Relaxed structures from a DFT study of these cases:
- bis(ethylcyclopentadienyl)ruthenium adsorbed on a full inhibitor layer of butanethiol (bound by BuSH → C4H9S* + H*; 2.5 per nm²) on bare TiC(100)
- the reaction Ru(EtCp)2 → C14H17Ru* + H* (by C-H scission; Ru(EtCp)2 = bis(ethylcyclopentadienyl)ruthenium) at a full inhibitor layer of butanethiol (bound by BuSH → C4H9S* + H*; 2.5 per nm²) on bare TiC(100)
- the reaction [C4H9S]* + Ru(EtCp)2 → EtCp* + [C4H9S]Ru(EtCp) (Ru(EtCp)2 = bis(ethylcyclopentadienyl)ruthenium) at a full inhibitor layer of butanethiol (bound by BuSH → C4H9S* + H*; 2.5 per nm²) on bare TiC(100)
- bis(ethylcyclopentadienyl)ruthenium adsorbed on a full inhibitor layer of butanethiol (bound by BuSH → C4H9S* + H*; 2.5 per nm²), less one molecule per cell, on bare TiC(100)
- the reaction Ru(EtCp)2 → C14H17Ru* + H* (by C-H scission; Ru(EtCp)2 = bis(ethylcyclopentadienyl)ruthenium) at a full inhibitor layer of butanethiol (bound by BuSH → C4H9S* + H*; 2.5 per nm²), less one molecule per cell, on bare TiC(100)
- the reaction [C4H9S]* + Ru(EtCp)2 → EtCp* + [C4H9S]Ru(EtCp) (Ru(EtCp)2 = bis(ethylcyclopentadienyl)ruthenium) at a full inhibitor layer of butanethiol (bound by BuSH → C4H9S* + H*; 2.5 per nm²), less one molecule per cell, on bare TiC(100)

They can include metastable forms and reference structures, such as a clean host or a free molecule. Learned potentials proposed many of the starting structures, and made any amorphous part.

A slab (C74H38RuS2Ti52), relaxed in r2SCAN+rVV10 with the first 52 atoms held:
167
Lattice="11.0156 0 0 0 11.0156 0 0 0 27.5" pbc="T T F"
C 0 0 6
Ti 2.118 0.424 6
C 4.237 0.847 6
Ti 6.355 1.271 6
C 8.473 1.695 6
Ti 10.592 2.118 6
C 1.695 2.542 6
Ti 3.813 2.966 6
C 5.931 3.389 6
Ti 8.05 3.813 6
C 10.168 4.237 6
Ti 1.271 4.66 6
C 3.389 5.084 6
Ti 5.508 5.508 6
C 7.626 5.931 6
Ti 9.745 6.355 6
C 0.847 6.779 6
Ti 2.966 7.203 6
C 5.084 7.626 6
Ti 7.203 8.05 6
C 9.321 8.473 6
Ti 0.424 8.897 6
C 2.542 9.321 6
Ti 4.66 9.745 6
C 6.779 10.168 6
Ti 8.897 10.592 6
Ti 0 0 8.16
C 2.118 0.424 8.16
Ti 4.237 0.847 8.16
C 6.355 1.271 8.16
Ti 8.473 1.695 8.16
C 10.592 2.118 8.16
Ti 1.695 2.542 8.16
C 3.813 2.966 8.16
Ti 5.931 3.389 8.16
C 8.05 3.813 8.16
Ti 10.168 4.237 8.16
C 1.271 4.66 8.16
Ti 3.389 5.084 8.16
C 5.508 5.508 8.16
Ti 7.626 5.931 8.16
C 9.745 6.355 8.16
Ti 0.847 6.779 8.16
C 2.966 7.203 8.16
Ti 5.084 7.626 8.16
C 7.203 8.05 8.16
Ti 9.321 8.473 8.16
C 0.424 8.897 8.16
Ti 2.542 9.321 8.16
C 4.66 9.745 8.16
Ti 6.779 10.168 8.16
C 8.897 10.592 8.16
C 11.013 -0.001 10.35
Ti 2.104 0.442 10.313
Ti 6.351 1.277 10.278
C 8.463 1.698 10.332
Ti 10.59 2.128 10.277
C 1.689 2.545 10.321
Ti 3.814 2.972 10.279
C 5.934 3.391 10.32
Ti 8.052 3.818 10.277
C 10.162 4.238 10.306
Ti 1.268 4.664 10.274
C 3.39 5.094 10.317
Ti 5.512 5.506 10.27
C 7.631 5.934 10.31
Ti 9.734 6.347 10.27
C 0.849 6.778 10.335
Ti 2.969 7.166 10.275
C 5.086 7.621 10.334
Ti 7.213 8.039 10.267
C 9.323 8.474 10.322
Ti 0.404 8.893 10.297
Ti 4.68 9.747 10.301
C 6.78 10.176 10.342
Ti 8.906 10.6 10.286
C 4.243 0.854 10.351
C 2.546 9.314 10.361
Ti 2.551 9.297 12.33
Ti 10.941 0.05 12.433
Ti 4.235 0.935 12.417
Ti 8.515 1.734 12.378
Ti 1.668 2.636 12.357
Ti 5.94 3.46 12.355
Ti 10.151 4.244 12.366
Ti 3.411 5.041 12.404
Ti 7.639 5.921 12.372
Ti 0.777 6.726 12.37
Ti 5.162 7.585 12.356
Ti 9.289 8.45 12.366
Ti 6.853 10.125 12.373
C 10.564 2.143 12.5
C 3.804 3.002 12.5
C 8.053 3.831 12.5
C 1.238 4.654 12.481
C 5.534 5.509 12.504
C 9.739 6.353 12.508
C 7.218 8.046 12.51
C 8.897 10.601 12.512
C 2.102 0.441 12.627
C 6.359 1.299 12.648
C 0.422 8.901 12.557
C 4.662 9.742 12.562
C 2.98 7.207 12.664
H 0.315 8.668 13.646
H 4.934 9.488 13.621
C 2.085 0.49 14.036
S 5.834 1.002 14.328
S 2.776 6.506 14.303
H 10.782 10.861 14.558
H 1.236 2.541 14.693
H 5.569 3.407 14.678
H 9.069 8.951 14.681
H 2.511 9.371 14.783
H 5.088 6.842 14.945
C 1.661 1.578 14.965
H 8.095 2.632 15.008
C 2.301 10.41 15.018
C 5.966 2.58 15.285
H 7.301 4.939 15.332
C 4.131 7.071 15.43
H 7.549 7.241 15.616
H 9.988 7.752 15.619
H 4.058 8.147 15.607
H 8.593 0.373 15.667
C 9.255 8.561 15.691
C 7.366 2.86 15.798
H 9.699 4.309 15.798
Ru 0.441 0.033 16.034
H 5.242 2.461 16.098
C 7.572 4.316 16.194
C 7.926 8.053 16.24
H 7.18 8.853 16.231
C 2.166 1.31 16.263
C 2.574 10.952 16.311
C 9.295 0.033 16.413
H 4.103 5.206 16.476
C 9.78 9.69 16.505
H 7.583 2.201 16.644
C 9.012 4.595 16.601
H 5.208 10.152 16.555
C 3.974 6.269 16.713
H 9.176 5.652 16.813
H 6.886 4.584 17.006
H 2.201 2.008 17.088
H 2.947 6.378 17.085
H 8.031 7.696 17.268
C 9.906 0.806 17.43
H 5.976 6.582 17.418
H 3.026 9.192 17.409
H 4.956 0.567 17.549
H 9.286 4.033 17.498
C 3.233 10.265 17.463
C 4.743 10.513 17.474
H 9.756 1.859 17.608
C 10.7 9.649 17.588
C 4.958 6.672 17.804
H 0.227 8.774 17.915
H 4.82 7.729 18.052
C 10.781 10.957 18.156
H 5.219 10.015 18.321
H 2.799 10.623 18.402
H 4.959 4.763 18.831
H 0.397 0.235 18.982
C 4.804 5.822 19.058
H 3.802 5.925 19.482
H 5.522 6.107 19.828

A slab (C60H20S2Ti52), relaxed in r2SCAN+rVV10 with the first 52 atoms held:
134
Lattice="11.0156 0 0 0 11.0156 0 0 0 25" pbc="T T F"
C 0 0 6
Ti 2.118 0.424 6
C 4.237 0.847 6
Ti 6.355 1.271 6
C 8.473 1.695 6
Ti 10.592 2.118 6
C 1.695 2.542 6
Ti 3.813 2.966 6
C 5.931 3.389 6
Ti 8.05 3.813 6
C 10.168 4.237 6
Ti 1.271 4.66 6
C 3.389 5.084 6
Ti 5.508 5.508 6
C 7.626 5.931 6
Ti 9.745 6.355 6
C 0.847 6.779 6
Ti 2.966 7.203 6
C 5.084 7.626 6
Ti 7.203 8.05 6
C 9.321 8.473 6
Ti 0.424 8.897 6
C 2.542 9.321 6
Ti 4.66 9.745 6
C 6.779 10.168 6
Ti 8.897 10.592 6
Ti 0 0 8.16
C 2.118 0.424 8.16
Ti 4.237 0.847 8.16
C 6.355 1.271 8.16
Ti 8.473 1.695 8.16
C 10.592 2.118 8.16
Ti 1.695 2.542 8.16
C 3.813 2.966 8.16
Ti 5.931 3.389 8.16
C 8.05 3.813 8.16
Ti 10.168 4.237 8.16
C 1.271 4.66 8.16
Ti 3.389 5.084 8.16
C 5.508 5.508 8.16
Ti 7.626 5.931 8.16
C 9.745 6.355 8.16
Ti 0.847 6.779 8.16
C 2.966 7.203 8.16
Ti 5.084 7.626 8.16
C 7.203 8.05 8.16
Ti 9.321 8.473 8.16
C 0.424 8.897 8.16
Ti 2.542 9.321 8.16
C 4.66 9.745 8.16
Ti 6.779 10.168 8.16
C 8.897 10.592 8.16
C 0.001 0.002 10.326
Ti 2.109 0.444 10.281
C 4.243 0.856 10.339
Ti 6.346 1.261 10.303
C 8.469 1.695 10.326
Ti 10.593 2.129 10.273
C 1.692 2.547 10.319
Ti 3.81 2.971 10.284
C 5.932 3.388 10.329
Ti 8.053 3.813 10.288
C 10.166 4.236 10.311
Ti 1.271 4.653 10.288
C 3.389 5.093 10.322
Ti 5.511 5.503 10.278
C 7.633 5.932 10.312
Ti 9.737 6.348 10.279
C 0.848 6.783 10.339
Ti 2.968 7.177 10.297
C 5.086 7.623 10.33
Ti 7.213 8.043 10.277
C 9.326 8.475 10.327
Ti 0.415 8.898 10.287
Ti 4.671 9.751 10.306
C 6.777 10.174 10.344
Ti 8.9 10.596 10.288
C 2.542 9.321 10.35
Ti 11.002 0.05 12.376
Ti 4.17 0.92 12.417
Ti 8.529 1.714 12.376
Ti 1.677 2.562 12.389
Ti 5.938 3.447 12.37
Ti 10.164 4.238 12.382
Ti 3.401 5.041 12.423
Ti 7.641 5.92 12.381
Ti 0.785 6.724 12.375
Ti 5.158 7.588 12.354
Ti 9.296 8.46 12.382
Ti 2.529 9.383 12.35
Ti 6.862 10.133 12.418
C 2.112 0.447 12.509
C 10.59 2.126 12.509
C 3.803 2.988 12.509
C 8.058 3.825 12.501
C 1.246 4.652 12.491
C 5.537 5.507 12.501
C 9.742 6.349 12.505
C 7.221 8.044 12.514
C 4.661 9.734 12.539
C 8.914 10.592 12.501
C 6.378 1.3 12.603
C 2.974 7.213 12.609
C 0.412 8.905 12.566
H 4.382 9.609 13.615
H 0.641 8.961 13.664
S 5.929 0.727 14.236
S 2.88 6.612 14.287
H 5.205 7.376 14.643
H 8.64 1.819 14.665
H 6.343 2.961 15.039
C 4.315 7.258 15.276
C 6.613 1.967 15.413
C 8.107 1.842 15.627
H 10.666 2.902 15.556
H 4.05 8.232 15.693
H 8.415 3.939 15.916
H 4.79 5.263 15.867
H 8.336 0.884 16.106
H 6.06 1.8 16.343
C 4.649 6.237 16.348
C 8.687 3.006 16.423
H 6.748 6.673 16.413
C 10.202 2.913 16.546
H 3.801 6.13 17.034
H 10.498 1.994 17.058
H 10.613 3.757 17.102
C 5.913 6.606 17.119
H 8.225 3.039 17.416
H 5.804 7.603 17.56
H 6.319 4.585 17.774
C 6.232 5.586 18.203
H 7.172 5.816 18.707
H 5.443 5.554 18.958

A slab (C63H20STi52), relaxed in r2SCAN+rVV10 with the first 52 atoms held:
136
Lattice="11.0156 0 0 0 11.0156 0 0 0 27.5" pbc="T T F"
C 0 0 6
Ti 2.118 0.424 6
C 4.237 0.847 6
Ti 6.355 1.271 6
C 8.473 1.695 6
Ti 10.592 2.118 6
C 1.695 2.542 6
Ti 3.813 2.966 6
C 5.931 3.389 6
Ti 8.05 3.813 6
C 10.168 4.237 6
Ti 1.271 4.66 6
C 3.389 5.084 6
Ti 5.508 5.508 6
C 7.626 5.931 6
Ti 9.745 6.355 6
C 0.847 6.779 6
Ti 2.966 7.203 6
C 5.084 7.626 6
Ti 7.203 8.05 6
C 9.321 8.473 6
Ti 0.424 8.897 6
C 2.542 9.321 6
Ti 4.66 9.745 6
C 6.779 10.168 6
Ti 8.897 10.592 6
Ti 0 0 8.16
C 2.118 0.424 8.16
Ti 4.237 0.847 8.16
C 6.355 1.271 8.16
Ti 8.473 1.695 8.16
C 10.592 2.118 8.16
Ti 1.695 2.542 8.16
C 3.813 2.966 8.16
Ti 5.931 3.389 8.16
C 8.05 3.813 8.16
Ti 10.168 4.237 8.16
C 1.271 4.66 8.16
Ti 3.389 5.084 8.16
C 5.508 5.508 8.16
Ti 7.626 5.931 8.16
C 9.745 6.355 8.16
Ti 0.847 6.779 8.16
C 2.966 7.203 8.16
Ti 5.084 7.626 8.16
C 7.203 8.05 8.16
Ti 9.321 8.473 8.16
C 0.424 8.897 8.16
Ti 2.542 9.321 8.16
C 4.66 9.745 8.16
Ti 6.779 10.168 8.16
C 8.897 10.592 8.16
C 0.003 0 10.339
Ti 2.105 0.422 10.307
C 4.247 0.852 10.335
Ti 6.344 1.26 10.307
C 8.474 1.694 10.33
Ti 10.6 2.118 10.288
C 1.69 2.551 10.313
Ti 3.81 2.977 10.283
C 5.933 3.391 10.327
Ti 8.053 3.814 10.292
C 10.171 4.237 10.314
Ti 1.27 4.659 10.285
C 3.392 5.087 10.313
Ti 5.509 5.51 10.276
C 7.63 5.934 10.314
Ti 9.746 6.35 10.285
C 0.85 6.775 10.323
Ti 2.964 7.203 10.296
C 5.087 7.628 10.327
Ti 7.205 8.045 10.286
C 9.323 8.472 10.322
Ti 0.423 8.901 10.316
Ti 4.658 9.745 10.314
C 6.775 10.174 10.345
Ti 8.913 10.598 10.299
C 2.543 9.325 10.351
Ti 4.169 0.924 12.409
Ti 8.533 1.716 12.383
Ti 1.693 2.564 12.384
Ti 5.93 3.454 12.373
Ti 10.172 4.246 12.389
Ti 3.388 5.094 12.385
Ti 7.64 5.929 12.385
Ti 0.854 6.739 12.396
Ti 5.095 7.582 12.377
Ti 9.305 8.453 12.381
C 0.423 8.886 12.429
Ti 6.862 10.13 12.414
Ti 0.008 0.029 12.488
C 2.13 0.487 12.463
C 10.596 2.13 12.521
C 3.807 2.997 12.498
C 8.06 3.831 12.49
C 1.272 4.672 12.494
C 5.517 5.516 12.503
C 9.746 6.344 12.496
C 2.978 7.187 12.489
C 7.223 8.048 12.494
Ti 2.531 9.316 12.453
C 8.912 10.594 12.495
C 6.378 1.303 12.601
C 4.656 9.734 12.551
H 0.251 8.614 13.507
H 4.47 9.479 13.628
S 5.907 0.741 14.234
H 8.542 1.933 14.667
H 2.593 10.649 14.944
H 6.142 3.008 14.991
C 1.74 9.991 15.022
H 0.057 0.453 15.139
H 8.579 9.867 15.063
C 0.376 10.43 15.094
H 8.636 7.321 15.237
C 1.769 8.617 15.308
C 6.497 2.048 15.386
H 10.481 3.263 15.429
H 2.65 7.993 15.366
C 10.601 9.315 15.479
C 7.996 2.058 15.615
H 8.152 4.19 15.594
C 0.441 8.196 15.564
H 0.14 7.19 15.825
C 9.146 9.346 15.846
C 8.529 7.977 16.107
H 8.288 1.199 16.226
C 8.474 3.364 16.239
H 5.949 1.863 16.314
H 7.462 8.068 16.322
C 9.988 3.398 16.398
H 9.028 9.963 16.747
H 10.322 4.349 16.816
H 9.006 7.484 16.956
H 10.337 2.598 17.055
H 7.984 3.51 17.207

A molecule (C11H18RuS), relaxed in r2SCAN+rVV10:
31
C11H18RuS
C 2.252 1.074 1.794
C 1.788 1.566 0.43
C 2.405 0.778 -0.716
C 1.984 1.265 -2.093
S 0.218 0.966 -2.48
H 2.003 0.019 1.939
H 3.335 1.167 1.901
H 1.787 1.638 2.604
H 2.044 2.626 0.314
H 0.7 1.502 0.356
H 3.499 0.842 -0.654
H 2.144 -0.281 -0.622
H 2.55 0.76 -2.878
H 2.152 2.339 -2.197
Ru -1.037 -0.594 -1.635
C -0.541 -1.453 0.19
C -1.966 -1.21 0.195
C -2.726 -0.355 1.155
C -1.988 0.905 1.593
C -2.532 -2 -0.853
C -1.49 -2.692 -1.53
C -0.246 -2.368 -0.883
H 0.173 -1.032 0.881
H -3.683 -0.085 0.698
H -2.97 -0.96 2.038
H -2.595 1.486 2.289
H -1.754 1.531 0.731
H -1.049 0.663 2.096
H -3.575 -1.999 -1.133
H -1.607 -3.337 -2.387
H 0.725 -2.76 -1.143
